Task: estimate the a mean-field microkinetic model on r2SCAN+rVV10//rev-vdW-DF2 (worse than guessing on published processes) result for Rh growth on Rh(111) by thermal ALD with sequential exposures to Rh(hexafluoroacetylacetonate)(CO)2 and N2H4 (doses: 10 Pa for 2 s then 100 Pa for 10 s, with 5 s purges, hfac: hexafluoroacetylacetonate) (remark: this model missed its lab check; the model has no sink for the precursor's carbon, so any that stays limits growth; the slab's lower magnetic state isn't used; self-limited growth, with solid C favoured).
Answer: net number of Rh atoms deposited per unit area per cycle at 300 °C 1.0 atoms/nm²